Computed values

At the r2SCAN+rVV10 with HSE06 band edges level, a Na4OI2(001)/tetragonal HfO2(001) junction shows a valence offset (film less substrate) of 3.32 eV and a conduction offset (film less substrate) of 0.740 eV.
According to r2SCAN+rVV10 with HSE06 band edges, an AlAs(110)/hexagonal BN(0001) junction has a valence offset (film less substrate) of 1.16 eV and a conduction offset (film less substrate) of -2.38 eV.
At the r2SCAN+rVV10 with HSE06 band edges level, a ZrSe2(0001)/InSb(110) junction shows a valence offset (film less substrate) of -0.664 eV and a conduction offset (film less substrate) of 0.0930 eV.
At the r2SCAN+rVV10 with HSE06 band edges level, a ZnAl2O4(110)/Si(110) junction shows a valence offset (film less substrate) of -3.26 eV and a conduction offset (film less substrate) of 1.67 eV.
According to r2SCAN+rVV10 with HSE06 band edges, a Cu2CdSiTe4(001)/InAs(100) junction has a valence offset (film less substrate) of -0.588 eV and a conduction offset (film less substrate) of 0.260 eV.
At the r2SCAN+rVV10 with HSE06 band edges level, a K2SnCl6(110)/Si(100) junction, lattice match 3 shows a valence offset (film less substrate) of -3.57 eV and a conduction offset (film less substrate) of -0.994 eV.
According to r2SCAN+rVV10 with HSE06 band edges, a PbCl2(001)/Si(100) junction, lattice match 2 has a valence offset (film less substrate) of -2.82 eV and a conduction offset (film less substrate) of 0.325 eV.
According to r2SCAN+rVV10 with HSE06 band edges, an AlInAs2(100) [zincblende (110)]/CuGaSe2(101) junction has a valence offset (film less substrate) of -0.0249 eV and a conduction offset (film less substrate) of 0.00941 eV.
According to r2SCAN+rVV10 with HSE06 band edges, a Ca3WO6(001)/InGa3N4(010) [wurtzite (11-20)] junction has a valence offset (film less substrate) of -2.35 eV and a conduction offset (film less substrate) of 0.0825 eV.
According to r2SCAN+rVV10 with HSE06 band edges, a SnS(100)/Zn3P2(101) junction has a valence offset (film less substrate) of -0.958 eV and a conduction offset (film less substrate) of -0.901 eV.
At the r2SCAN+rVV10 with HSE06 band edges level, Fm-3m Ar(111) on C2/c CaGa4O7(100) shows a valence offset (film less substrate) of -3.88 eV and a conduction offset (film less substrate) of 2.05 eV.
According to r2SCAN+rVV10 with HSE06 band edges, a CsAgO(110)/TiS2(0001) junction has a valence offset (film less substrate) of -0.391 eV and a conduction offset (film less substrate) of 1.73 eV.
According to r2SCAN+rVV10 with HSE06 band edges, a Nd2O2Se(0001)/In6S7(101) junction (remark: 4f levels left out) has a valence offset (film less substrate) of -0.343 eV and a conduction offset (film less substrate) of 1.93 eV.
At the r2SCAN+rVV10 with HSE06 band edges level, a Ba2ZrO4(001)/MgF2(100) junction shows a valence offset (film less substrate) of 4.02 eV and a conduction offset (film less substrate) of -1.00 eV.
According to r2SCAN+rVV10 with HSE06 band edges, a ZnO(10-10)/monoclinic BiVO4(11-1) junction has a valence offset (film less substrate) of -0.0818 eV and a conduction offset (film less substrate) of -0.699 eV.
According to r2SCAN+rVV10 with HSE06 band edges, a Mg2Sn(111)/trigonal SiO2(01-11) junction, lattice match 4 has a valence offset (film less substrate) of 5.30 eV and a conduction offset (film less substrate) of -2.53 eV.
At the r2SCAN+rVV10 with HSE06 band edges level, a hexagonal CdSe(10-10)/SrSe(100) junction shows a valence offset (film less substrate) of 0.239 eV and a conduction offset (film less substrate) of -1.24 eV.
According to r2SCAN+rVV10 with HSE06 band edges, Cmm2 V2MoO8(010) on F-43m InP(111)B has a valence offset (film less substrate) of -1.56 eV and a conduction offset (film less substrate) of -0.999 eV.
At the r2SCAN+rVV10 with HSE06 band edges level, a TlBiS2(10-14)/PbSe(110) junction shows a valence offset (film less substrate) of -0.0436 eV and a conduction offset (film less substrate) of 0.0424 eV.
At the r2SCAN+rVV10 with HSE06 band edges level, an AgCoO2(10-10)/tetragonal BaTiO3(110) junction shows a valence offset (film less substrate) of 1.28 eV and a conduction offset (film less substrate) of 0.787 eV.
According to r2SCAN+rVV10 with HSE06 band edges, an OsSb2(101)/PbS(100) junction has a valence offset (film less substrate) of 0.244 eV and a conduction offset (film less substrate) of 0.685 eV.
At the r2SCAN+rVV10 with HSE06 band edges level, P63/mmc WSe2(0001) on R-3c TeO3(0001) shows a valence offset (film less substrate) of 3.28 eV and a conduction offset (film less substrate) of 1.55 eV.
At the r2SCAN+rVV10 with HSE06 band edges level, a La3TaO7(110)/KTbS2(0001) junction (remark: 4f levels left out) shows a valence offset (film less substrate) of -0.191 eV and a conduction offset (film less substrate) of 1.60 eV.
At the r2SCAN+rVV10 with HSE06 band edges level, a trigonal Si3N4(10-10)/CuGaSe2(110) junction shows a valence offset (film less substrate) of -0.955 eV and a conduction offset (film less substrate) of 3.82 eV.